Calculated properties

[HSEsol] MgYAl (P63/mmc), (10-10) surface, 13.1 Å film: work function Φ = 3.66 eV
[HSE06] GaP (gallium phosphide) (No. 136): theoretical energy band gap = 1.87 eV [experimental value: GaP (phase not stated): band gap 2.25 eV (298 K, from conductivity slope or optical absorption edge, not stated which)]